Calculated properties

We ran DFT-PBE on triclinic NaAg3Ge2S6 (#1) (remark: doubtful: the cell and its end members may not have kept one structure) and found that its formation energy referenced to the Cmc21 phases of Ag2GeS3 and Na2GeS3 is 3.660 meV per atom.
When NaAgGeS3 (P21) is calculated with MACE-MPA-0 (machine-learned potential) (remark: doubtful: the cell and its end members may not have kept one structure), the formation energy referenced to the Cmc21 phases of Ag2GeS3 and Na2GeS3 is 1.944 meV per atom.